DFT results

| Crystal | Case | Functional | Remark | Result |
|---|---|---|---|---|
| amorphous SiO2 surface with an OH density of 4.1 nm⁻² | reaction O-H* + Si2Cl6 → O-Si(SiCl3)Cl2* + HCl (first ligand exchange; SiCl3 = trichlorosilyl), surface supercell of 1.45 nm² | ωB97M-V//r2SCAN+rVV10 with a CCSD(T) cluster correction | r2SCAN+rVV10 missed its lab check on barriers; one patch of a glass that a learned potential made | E_a from the adsorbed state 0.95 eV; apparent barrier referenced to separated reactants 0.13 eV; reverse barrier height with respect to the products in their adsorbed state 1.14 eV; overall energy barrier including desorption (largest rise from any state to a later one) 0.95 eV |
| (111)-oriented silicon in which every top surface atom carries one H atom | etch step (*Si)GeH2(OH) → *Si(OH) + GeH2(g) (GeH2 leaving), in-plane cell area of 1.15 nm² | HSE06-D3(BJ)//r2SCAN+rVV10 with a CCSD(T) cluster correction | r2SCAN+rVV10 missed its lab check on barriers; the products lie above the transition state; the saddle covers only part of the step | activation energy 1.36 eV; overall energy barrier (largest increase from any state to a subsequent one, including desorption) 1.59 eV |